Calculated properties

Within DFT-PBEsol, Cu substituting for Pt (site 3 of 4) in HfPt9Sn2 (space group P4/mmm) (1 in 36) is found to have a density of states N(E) averaged over approximately EF ± 0.4 eV of 0.280 states/eV per atom.
S substituting for C (site 1 of 2) in V4GaC3 (space group P63/mmc) (16.7% S) was studied in hybrid DFT (HSE06), where its density of states N(E) averaged over approximately EF ± 0.4 eV equals 0.393 states/eV per atom.
A neutral cobalt-on-titanium antisite defect in tetragonal Co₃Ti₂Sc (space group P4/mmm) (simulation box of 24 atoms) was studied in DFT (r2SCAN) (remark: doubtful), where its density of states N(E) averaged over approximately EF ± 0.4 eV equals 0.510 states/eV per atom, its spin polarisation in the vicinity of the Fermi level equals 33.03 %, its total spin moment per cell equals 11.03 μB and its max. atomic spin moment ms equals 2.102 μB.
Substitutional sulfur on the oxygen site (site 2 of 2) in 6H-RuBaO₃ (space group P6₃/mmc) (sublattice concentration 1/18) was studied in DFT (r2SCAN), where its density of states N(E) averaged over approximately EF ± 0.4 eV equals 0.656 states/eV per atom.
A neutral zinc-on-aluminum antisite defect in orthorhombic AlZn₂Ag₄ (space group Cmmm) (simulation box of 28 atoms) was studied in DFT-PBEsol (remark: doubtful), where its density of states N(E) averaged over approximately EF ± 0.4 eV equals 0.285 states/eV per atom.
Substitutional silver on the aluminum site in purple plague (Al₂Au) (space group Fm3̄m) (sublattice concentration 1/32) was studied in hybrid DFT (HSE06) (remark: doubtful), where its density of states N(E) averaged over approximately EF ± 0.4 eV equals 0.305 states/eV per atom.
Within r²SCAN+SOC, substitutional gallium on the zinc site in triclinic Zn₂La₁₃ (space group P1̄) (sublattice concentration 1/4) is found to have a density of states N(E) averaged over approximately EF ± 0.4 eV of 1.322 states/eV per atom.
Within r²SCAN+SOC, substitutional germanium on the palladium site in MnP-type PdSi (space group Pnma) (sublattice concentration 1/16) is found to have a density of states N(E) averaged over approximately EF ± 0.4 eV of 0.313 states/eV per atom.
Within hybrid DFT (HSE06), Pd substituting for Pt (next to 4 Mo and 8 W) in W3Mo3Pt2 (space group P4mm) (1 in 8) is found to have a density of states N(E) averaged over approximately EF ± 0.4 eV of 0.634 states/eV per atom.
Within hybrid DFT (HSE06), monoclinic Ga₂Cu₇Ca₃ (space group C2/m) is found to have a density of states N(E) averaged over approximately EF ± 0.4 eV of 0.383 states/eV per atom.
tetragonal ZnCu₃ (space group I4/mmm) was studied in r²SCAN+rVV10, where its density of states N(E) averaged over approximately EF ± 0.4 eV equals 0.263 states/eV per atom.
monoclinic FeSc₃Si₃ (space group C2/m) was studied in r²SCAN+rVV10, where its density of states N(E) averaged over approximately EF ± 0.4 eV equals 0.586 states/eV per atom.
Within hybrid DFT (HSE06), Ag substituting for Al in NbRu2Al (space group Fm-3m) (12.5% Ag) is found to have a density of states N(E) averaged over approximately EF ± 0.4 eV of 0.274 states/eV per atom.
Sn substituting for Ga (next to 6 Ga and 6 Ti) in Ti3TaGa2N2 (space group P3m1) (1 in 8) was studied in DFT (r2SCAN), where its density of states N(E) averaged over approximately EF ± 0.4 eV equals 0.437 states/eV per atom.
tetragonal CrGeO₄ (space group I4₁md) was studied in r²SCAN+rVV10, where its density of states N(E) averaged over approximately EF ± 0.4 eV equals 0.158 states/eV per atom, its spin polarisation in the vicinity of the Fermi level equals 99.07 % and its max. atomic spin moment ms equals 1.897 μB.
tetragonal CuCsF₃ (space group I4/mcm) was studied in MS2, where its density of states N(E) averaged over approximately EF ± 0.4 eV equals 0.211 states/eV per atom.
Cs2TcCl4I2 (space group I4/mmm) was studied in DFT (r2SCAN), where its density of states N(E) averaged over approximately EF ± 0.4 eV equals 0.881 states/eV per atom.
Within hybrid DFT (HSE06), Au substituting for Pt in BaMgPt2Zn (space group I-4m2) (1 in 10) is found to have a density of states N(E) averaged over approximately EF ± 0.4 eV of 0.306 states/eV per atom.
Substitutional phosphorus on the oxygen site in rhombohedral Fe₂O₃ (space group R3̄c) (sublattice concentration 1/24) was studied in DFT (r2SCAN), where its density of states N(E) averaged over approximately EF ± 0.4 eV equals 0.294 states/eV per atom, its spin polarisation in the vicinity of the Fermi level equals -91.04 % and its max. atomic spin moment ms equals 3.968 μB.
A neutral platinum monovacancy (next to 5 Se and 1 Te) in monoclinic Pt₃SSe₃Te₂ (space group Cm) (simulation box of 27 atoms) was studied in r²SCAN+D3(BJ) (remark: doubtful: the average over energy may be far from the value at the Fermi level itself, and can even change the other way), where its density of states N(E) averaged over approximately EF ± 0.4 eV equals 0.237 states/eV per atom.
Pb substituting for Mo in gamma-MoC (space group P-6m2) (1 in 18) was studied in DFT (r2SCAN), where its density of states N(E) averaged over approximately EF ± 0.4 eV equals 0.259 states/eV per atom.
Substitutional nickel on the copper site (next to 6 Co and 6 Cu) in rhombohedral Cu₄Co₃ (space group R3̄m) (Ni doping level: 25%) was studied in r²SCAN+rVV10, where its density of states N(E) averaged over approximately EF ± 0.4 eV equals 0.726 states/eV per atom, its spin polarisation in the vicinity of the Fermi level equals -61.95 %, its total spin moment per cell equals 6.137 μB and its max. atomic spin moment ms equals 1.948 μB.
Within r²SCAN+SOC, substitutional hafnium on the chromium site in cubic Laves phase Cr₂Nb (Hf doping level: 6.25%) is found to have a density of states N(E) averaged over approximately EF ± 0.4 eV of 0.894 states/eV per atom.
Within DFT (r2SCAN), SrNiGe2 (space group R-3m) is found to have a density of states N(E) averaged over approximately EF ± 0.4 eV of 0.325 states/eV per atom.
Within DFT-PBEsol, orthorhombic MnNbTaB₄ (space group Imm2) is found to have a density of states N(E) averaged over approximately EF ± 0.4 eV of 0.331 states/eV per atom, a spin polarisation in the vicinity of the Fermi level of 0.36 % and a max. atomic spin moment ms of 1.999 μB.
tetragonal Ga₂Ni₂ScLu₃ (space group I4mm) was studied in DFT (r2SCAN), where its density of states N(E) averaged over approximately EF ± 0.4 eV equals 0.521 states/eV per atom and its E_mix (ref. Sc₂NiGa and Lu₂NiGa, both P4/mmm) equals 4.990 meV/atom.
Within HSE12s, substitutional chlorine on the selenium site (site 4 of 4) in triclinic Pt₂SnTiSe₈ (space group P1̄) (sublattice concentration 1/16) is found to have a density of states N(E) averaged over approximately EF ± 0.4 eV of 0.128 states/eV per atom.
Within hybrid DFT (HSE06), A15 IrTi₃ is found to have a density of states N(E) averaged over approximately EF ± 0.4 eV of 0.880 states/eV per atom.
Within rev-vdW-DF2, substitutional titanium on the niobium site (site 1 of 3) in orthorhombic WNb₅C₂N₄ (space group Imm2) (sublattice concentration 1/10) is found to have a density of states N(E) averaged over approximately EF ± 0.4 eV of 0.389 states/eV per atom.
Within DFT-PBEsol, Ruddlesden–Popper Sr3V2O7 (space group I4/mmm) is found to have a density of states N(E) averaged over approximately EF ± 0.4 eV of 0.301 states/eV per atom.
Lu4Al3GaC4 (space group Cm) was studied in hybrid DFT (HSE06), where its density of states N(E) averaged over approximately EF ± 0.4 eV equals 0.092 states/eV per atom and its E_mix (ref. LuAlC and LuGaC, both Cmcm) equals -1.550 meV/atom.
Within mBEEF, Ir substituting for Fe (6-fold site) in Fe3O4 (space group I41/amd) (1 in 12) is found to have a density of states N(E) averaged over approximately EF ± 0.4 eV of 0.471 states/eV per atom, a spin polarisation in the vicinity of the Fermi level of -98.20 %, a total spin moment per cell of 51 μB and a max. atomic spin moment ms of 4.018 μB.